r2SCAN gives FeAl3 (Cmcm) an ε″ (interband, 3 eV) of 18 and an ε″ (interband, 5 eV) of 19.
r2SCAN predicts that tetragonal TaV2Al4 (I4/mmm) has a V spin moment magnitude (with SOC) of 1.47 μB.
r2SCAN predicts that orthorhombic Y6RuIr5 (Immm) (remark: metallic, and in good metals electrons carry most of the heat) has a K/G of 2.74, a longitudinal sound velocity v_L of 4.28 km s⁻¹, a transverse wave speed c_T of 2.12 km s⁻¹, an average sound velocity of 2.38 km s⁻¹, a Debye temperature of 262 K and a minimum lattice thermal conductivity κ_min of 0.65 W m-1 K-1.
r2SCAN gives Sc2Ag2Ga3 (Cmcm) an absorption cross section per particle volume (C_abs/V) for a small sphere immersed in water, 400 to 700 nm of 19 μm²/μm³ and an absorption cross section per particle volume (C_abs/V) for a small sphere immersed in water, 700 to 1350 nm of 5.9 μm²/μm³.
r²SCAN+rVV10 predicts that orthorhombic Na2S·5H2O (Cmcm) has an energy above the convex hull of 0.0 meV per atom, an E_coh of 3.52 eV per atom and a density of 1.66 g cm⁻³. As measured, it has a density of 1.58 g/cm³.
r²SCAN+rVV10 predicts that triclinic CsKGeTe3 (P-1) has a formation energy from the elements of -0.76 eV per atom.
HSE06 gives triclinic C18H10CuN4O4 (P-1) a computed smallest valence-to-conduction band separation at the same k-point of 3.61 eV.
r2SCAN gives B2 YbAg (remark: metallic, and in good metals electrons carry most of the heat) a K/G of 2.35, a longitudinal sound velocity v_L of 2.91 km s⁻¹, a transverse wave speed c_T of 1.52 km s⁻¹, an average sound velocity of 1.70 km s⁻¹, a Debye temperature of 176 K and a minimum lattice thermal conductivity κ_min of 0.40 W m-1 K-1.
r²SCAN+rVV10 gives cubic Rb2KAsBr6 (Fm-3m) a V_zz at the Rb nucleus of 0.00 ×10²¹ V/m², a V_zz at the K nucleus of 0.00 ×10²¹ V/m², a V_zz at the As nucleus of 0.00 ×10²¹ V/m², a V_zz at the Br nucleus of 27.2 ×10²¹ V/m², a quadrupole asymmetry parameter for bromine of 0.00 and a magnitude of e²qQ/h at the Br site of 203 MHz.
r2SCAN gives orthorhombic Mg3CdO4 (Pmmm) a pressure coefficient of the band gap dE_g/dP of 27.9 meV/GPa, a computed ∂E_g/∂(ln V) of -4.47 eV, a computed rate of change of the minimum vertical gap with the natural logarithm of volume of -6.52 eV and a B of 160 GPa.
HSE06 gives cubic Cs3AsS4 (I-43m) a computed E_gap of 3.43 eV.
r²SCAN+rVV10 gives RbHgTaBr6 (P-31c) an energy above the convex hull of 107 meV per atom, an E_coh of 3.17 eV per atom, a density of 4.69 g cm⁻³ and a formation energy with SOC of -1.067 eV per atom.
r2SCAN gives monoclinic Bi4V2O11 (P21/c) a formation energy from the elements of -1.88 eV per atom.
r2SCAN predicts that tetragonal La2FeRuAs2O2 (P-4m2) has a bulk modulus B of 95 GPa.
r2SCAN gives orthorhombic ScCoB2 (Pnma) an electronic DOS at the Fermi energy of 0.21 per eV per atom.
r²SCAN+U gives K2InVF6 (P-1) a nearest-neighbour V–F distance of 1.93 Å, a nearest-neighbour In–F distance of 2.55 Å and a nearest-neighbour K–F distance of 2.67 Å.